{"compound": "cubic diamond (carbon)", "system": "Mg_{C}-O_{C} associate, charge 0, spin 1, about Cs symmetry, nucleus: Mg with 1 O at 1.73 Å and 10 C at 1.83 to 2.59 Å, part of the defect, 2.43 Å from the atom with the most spin", "method": "PBEsol on HSE06 geometries", "remark": "the ground state is unsure; the isotropic part lacks core polarization", "²⁵Mg isotropic hyperfine coupling constant [MHz]": -1.44, "axial component b of the ²⁵Mg hyperfine tensor (A_∥ = A_iso + 2b) [MHz]": -2.18}
{"compound": "rock-salt magnesia", "system": "Fe_{Mg} center, charge -1, spin 3/2, about D2h symmetry, nucleus: Mg with 6 O at 2.00 to 2.11 Å, 4.22 Å from the atom with the most spin, mean of 4 alike", "method": "DD-PBE0 on HSE06 geometries", "remark": "the isotropic part lacks core polarization", "²⁵Mg isotropic hyperfine coupling constant [MHz]": -0.67, "axial component b of the ²⁵Mg hyperfine tensor (A_∥ = A_iso + 2b) [MHz]": -0.10}
{"compound": "m-hafnium dioxide", "system": "Mg_{Hf}-N_{O} associate, charge 0, spin 1/2, on the O site with 3 Hf at a mean 2.08 Å, about C1 symmetry, nucleus: Mg with 6 O at 2.01 to 2.29 Å and 1 N at 2.37 Å, part of the defect, 2.37 Å from the atom with the most spin", "method": "PBEsol on HSE06 geometries", "remark": "the isotropic part lacks core polarization", "²⁵Mg isotropic hyperfine coupling constant [MHz]": 1.48, "axial component b of the ²⁵Mg hyperfine tensor (A_∥ = A_iso + 2b) [MHz]": -0.27}